Simulation summary

Crystal  Symmetry  Theory  Remark  Energy of mixing ΔE_mix (reference states: Sc₂Mn₃Zn₄ and Sc₂Mn₃Cd₄, both in space group Fmmm) [meV per atom]
Cd₂Zn₂Mn₃Sc₂  No. 42  DFT (r2SCAN)  doubtful  121.2
CdZn₃Mn₃Sc₂  No. 8  HISS  doubtful: it includes the strain energy of another functional's geometry  222.8